Simulation summary

## Ta$_{2}$WMoN$_{4}$ (P3m1), As dopant on a N site (AsN) (next to 6 Ta), 1/16 substitution
PBEsol results
density of electronic states g(E) within roughly 0.4 eV on either side of the Fermi level: 0.309 states/eV per atom

## ZnGa$_{2}$SiAs$_{4}$ (I$\bar{4}$2m)
LDA results
V/N: 22 Å^3/atom

## D022 TaPd$_{3}$
TM results
density of electronic states g(E) within roughly 0.4 eV on either side of the Fermi level: 0.395 states/eV per atom

## Mg$_{7}$In (C2/m), neutral vacant Mg site (VMg) (next to 2 In and 10 Mg), indium-rich, 32 atoms/cell
r2SCAN results
energy of formation: 0.7 eV

## Y$_{2}$Sc$_{2}$In$_{3}$N$_{7}$ (C2/m), neutral vacant Y site (VY), vs. pure elements, 42 atoms/cell
SOGGA11 results
remark: doubtful: it includes the strain energy of another functional's geometry
energy of formation: 9.4 eV

## Fe$_{3}$Al$_{2}$Si(10$\bar{1}$0) slab (P6$_{3}$/mmc), film thickness 12.4 Å
PBEsol results
net magnetization: 0.8 μB per atom

## Hf2V3Rh (R-3m), neutral Hf-on-V antisite, 24-atom cell
HSE06 results
density of electronic states g(E) within roughly 0.4 eV on either side of the Fermi level: 0.523 states/eV per atom

## Sr$_{3}$Zn$_{8}$Ga$_{3}$ (P$\bar{1}$)
r2SCAN results
density of electronic states g(E) within roughly 0.4 eV on either side of the Fermi level: 0.385 states/eV per atom

## hexagonal ScRuSi, Bi dopant on a Si site (BiSi) (9-fold site), 1/9 substitution
PBEsol results
density of electronic states g(E) within roughly 0.4 eV on either side of the Fermi level: 0.356 states/eV per atom

## TaW$_{3}$Mo$_{4}$ (Pmmm), neutral vacant W site (VW) (site 1 of 2), simulation box of 32 atoms
r2SCAN results
average displacement of first-nearest-neighbor atoms away from the defect site: -0.023 Å
maximum host-atom displacement Δr$_{max}$: 0.032 Å

## Zr$_{6}$FeCo$_{5}$ (Cmmm)
EAM (force field) results
VRH shear modulus G: 46.22 GPa
modulus of elasticity (Hill average): 124.6 GPa
ν (Hill average): 0.348
v$_{L}$ (polycrystal): 5.051 km s⁻¹
speed of sound (shear waves, polycrystal): 2.439 km s⁻¹
Θ$_{D}$ (elastic): 324.0 K

## barium zirconate (Imma), Bi dopant on a Zr site (BiZr), 1/8 substitution
BLYP results
remark: doubtful: it includes the strain energy of another functional's geometry
substitutional energy: 8.6 eV